First-principles data

According to PBE+D3(BJ), monoclinic ordered W0.75Mo0.25SeTe0.75S0.25 [No. 6] has a mean distance from W to its 6 nearest neighbours of 2.604 Å.
At the PBEsol level, HfW3O8 [C2/m] shows a mean distance from W to its 6 nearest neighbours of 2.014 Å.
At the PBEsol level, TaWTi6C8 [P2/m] shows a mean distance from W to its 6 nearest neighbours of 2.164 Å and a mean distance from Ta to its 6 nearest neighbours of 2.181 Å.
According to r²SCAN, orthorhombic O8Sn3W [No. 71] has a mean distance from W to its 6 nearest neighbours of 2.006 Å.
According to r²SCAN, monoclinic NbO8Ti2W [No. 8] has a mean distance from W to its 6 nearest neighbours of 1.995 Å and a mean distance from Nb to its 6 nearest neighbours of 2.054 Å.
At the r²SCAN level, monoclinic O4VW [No. 4] shows a mean distance from W to its 6 nearest neighbours of 1.979 Å.